Calculated properties

Formula & Symmetry & Theory & Calculated direct gap E_g^dir [eV] \\
\hline
anti-Ruddlesden–Popper Ba4As2O & I4/mmm & r2SCAN & 0.99 \\
iron(III) arsenate & P3_121 & r2SCAN & 2.56 \\